Q: What does PBEsol at r²SCAN's lattice give for C on B's site in BN [F-43m] (charge +1, Td symmetry)?
A: The average distance between the defect C atom and 4 neighboring N atoms is 1.505 angstrom.